Simulation summary

crystal; symmetry; system; theory; remark; result
(1 1 1) Rb₂WBr₆ surface; Fm3̄m; thickness t = 6.0 Å; DFT-r2SCAN; -; γ_surf 0.09 J/m²
AgInGa₂; P4/mmm; substitutional Zn impurity at the Ag site, site fraction 1/8; DFT-HSE06; -; density of states N(E) averaged over approximately EF ± 0.4 eV 0.323 states/eV per atom
Mg₂Pb₃Se₃TeS; Imm2; -; SCAN+rVV10; -; "energy at which optical absorption first reaches 10 per micrometre 1.770 eV; reflectance at 589 nm 45.58 %; index of refraction at 589 nm 4.840; imaginary refractive index (589 nm) 1.212; index of refraction at 193 nm 1.385; imaginary refractive index (193 nm) 1.573"
(1 1 0) K₃NbSe₂Te₂ surface; Fmm2; thickness t = 20.2 Å; r²SCAN+D3(BJ); -; γ_surf 0.30 J/m²
(1 0 0) LaPdZnGe₂ surface; I4̄m2; thickness t = 4.2 Å; MS-PBEl; doubtful; WF 3.93 eV
(112̄0) Al₂BPAs₂ surface; P3m1; thickness t = 5.6 Å; HISS+SOC; doubtful: it includes the strain energy of another functional's geometry; γ_surf 0.53 J/m²
SrRuSi3; I4mm; -; PET-OMAD-S (machine-learned potential); -; bulk modulus B0 101 GPa
ordered Zn₀.₅Cd₀.₅Ac₂O₄; Cmmm; -; DFT-r2SCAN; doubtful: the cell and its end members may not have kept one structure; alloy formation enthalpy from the I4/mmm parent compounds ZnAc₂O₄ and CdAc₂O₄ -1.939 meV atom⁻¹
Mg₆ZnGa; Fmmm; substitutional In impurity at the Mg site (next to 2 Ga, 8 Mg and 2 Zn), site fraction 1/24; DFT-r2SCAN; -; ΔE_sub -0.09 eV
WGe2; I4/mmm; Hf substituting for W, 1 in 9; DFT-r2SCAN; -; density of states N(E) averaged over approximately EF ± 0.4 eV 0.264 states/eV per atom
MgSn₃Zn₄O₈; Pm; substitutional F impurity at the O site (site 8 of 8), site fraction 1/16; r²SCAN+D3(BJ); -; "cell spin magnetic moment 1 μ_B; largest on-site spin moment 0.043 μ_B"
Fe₃Al₂Si₃; P1̄; substitutional Sb impurity at the Si site (6-fold site), site fraction 1/12; DFT-r2SCAN; doubtful; "cell spin magnetic moment 1 μ_B; largest on-site spin moment 1.002 μ_B"
(112̄0) RbNbCl₆ surface; R3̄m; thickness t = 14.4 Å; DFT-HSE06; -; computed band-gap energy 3.25 eV
(1 0 0) K₂CuVS₄ surface; Fddd; thickness t = 6.7 Å; HSEsol; -; computed band-gap energy 0.34 eV
PtInF₆; C2/m; substitutional Sn impurity at the In site, site fraction 1/4; SG4; -; density of states N(E) averaged over approximately EF ± 0.4 eV 0.272 states/eV per atom
ordered CsMgZn₃As₀.₅P₂.₅; Fmm2; -; SevenNet-l3i5 (machine-learned potential); -; formation energy per atom -0.41 eV/atom
AuCu5Ga2; I4/mmm; Ni substituting for Cu (next to 8 Cu and 4 Ga), 1 in 20; r²SCAN+SOC; -; density of states N(E) averaged over approximately EF ± 0.4 eV 0.303 states/eV per atom
ScVSb; -; thin (001)-oriented layer, roughly 13 angstroms thick, using the ordered phase's crystallographic axes, outermost scandium atoms replaced by zirconium; DFT-PBEsol; -; "density of states N(E) averaged over approximately EF ± 0.2 eV 0.839 states/eV per atom; spin polarisation of the electronic states near the Fermi level 2.46 %; largest on-site spin moment 0.302 μ_B"
sellaite (magnesium difluoride); -; (1 1 0) facet, thickness t = 9.8 Å; DFT-HSE06; -; valence band maximum below the vacuum level 10.38 eV
Y₅Sc₃As₈; R3̄m; neutral antisite Y on the Sc sublattice, 32-atom supercell, referenced to the pure elements; DFT-HSE06; doubtful: it includes the strain energy of another functional's geometry; defect formation enthalpy ΔHf -0.46 eV
MgSn₂As₂; -; thin (112̄0)-oriented layer, thickness: approx. 8 Å, indexing: ordered cell; DFT-PBEsol; -; WF 4.58 eV
Sc5Co2; C2/c; -; r²SCAN+rVV10; doubtful: it includes the strain energy of another functional's geometry; formation energy per atom -0.16 eV/atom
CaBi; -; thin (101̄0)-oriented layer, ≈13 Å thick, Ca → Ba substitution at the outermost Ca sites; DFT-HSE06; doubtful; WF 1.41 eV
CsCl-type ruthenium monoaluminide; -; substitutional Pb impurity at the Ru site, site fraction 1/16; optB88-vdW; -; density of states N(E) averaged over approximately EF ± 0.4 eV 0.626 states/eV per atom